First-principles data

r2SCAN+rVV10 predicts that bis(2,4-dimethylpentadienyl)ruthenium adsorbed on a full inhibitor layer of acetylacetone (enol) (bound by Hacac → C5H7O2* + ½ H2; 2.5 per nm²) on bare Ru(0001) (1.57 nm² cell) (remark: not checked against measurements) has a non-dissociative adsorption energy (negative if bound) of -0.85 eV.
rev-vdW-DF2//r2SCAN+rVV10 gives methoxo(methyl)bis(methylcyclopentadienyl)hafnium adsorbed on a full inhibitor layer of aniline (bound by aniline → C6H6N* + ½ H2; 5.4 per nm²) on clean Cu(111) surface (1.48 nm² cell) (remark: not checked against measurements) a non-dissociative adsorption energy (negative if bound) of -0.55 eV.
ωB97M-V//r2SCAN+rVV10 predicts that benzaldehyde adsorbed on model SiOCH: methylated a-SiO2, 2.8 Si-CH3 nm⁻², 1.4 OH nm⁻² (1.45 nm² cell) (remark: not checked against measurements; a lower, reacted state exists; one patch of a glass that a learned potential made; the slab may have a lower form) has a non-dissociative adsorption energy (negative if bound) of -0.89 eV.
rev-vdW-DF2//r2SCAN+rVV10 gives hexanethiol adsorbed on TiN (100), bare (1.16 nm² cell) (remark: not checked against measurements; crowded by its periodic images) a non-dissociative adsorption energy (negative if bound) of -1.12 eV.
rev-vdW-DF2//r2SCAN+rVV10 gives tetrakis(dimethylamido)zirconium adsorbed on a full inhibitor layer of acetylacetone (enol) (bound by Hacac → C5H7O2* + ½ H2; 2.7 per nm²), less one molecule per cell, on clean W(110) surface (1.48 nm² cell) (remark: not checked against measurements) a non-dissociative adsorption energy (negative if bound) of -0.58 eV.
rev-vdW-DF2//r2SCAN+rVV10 predicts that tetrakis(ethylmethylamido)hafnium adsorbed on amorphous HfO2 with 6.7 OH per 100 Å² of surface (1.19 nm² cell) (remark: not checked against measurements; a lower, reacted state exists; crowded by its periodic images; includes a rearrangement of the surface; one patch of a glass that a learned potential made) has a non-dissociative adsorption energy (negative if bound) of -1.80 eV.
ωB97M-V//r2SCAN+rVV10 gives Mo(CO)6 adsorbed on a full inhibitor layer of isopropanol (bound by iPrOH + OH* → C3H7O* + H2O; 3.6 per nm²) on amorphous Al2O3 with 7.2 OH per 100 Å² of surface (1.11 nm² cell) (remark: not checked against measurements; one patch of a glass that a learned potential made; the slab has a lower form) a non-dissociative adsorption energy (negative if bound) of -0.58 eV.
optB88-vdW//r2SCAN+rVV10 gives HfCl4 adsorbed on a full inhibitor layer of butylphosphonic acid (bound by BuPO3H2 + H* → PC4H10O3* + H2; 5.1 per nm²), less one molecule per cell, on Si(100)-(2×1), with one H on each dimer atom (1.18 nm² cell) (remark: not checked against measurements) a non-dissociative adsorption energy (negative if bound) of -1.16 eV.
HSE06-D3(BJ)//r2SCAN+rVV10 predicts that RuO4 adsorbed on amorphous Si3N4 slab terminated by F (4.3 per nm²) and NH (4.3 per nm²) (1.16 nm² cell) (remark: not checked against measurements; one patch of a glass that a learned potential made; the slab has a lower form) has a non-dissociative adsorption energy (negative if bound) of -0.63 eV.
rev-vdW-DF2//r2SCAN+rVV10 gives 2,2,6,6-tetramethyl-3,5-heptanedione (enol) adsorbed on clean Mo(110) surface (1.54 nm² cell) (remark: this method missed its lab check on desorption) a non-dissociative adsorption energy (negative if bound) of -2.69 eV.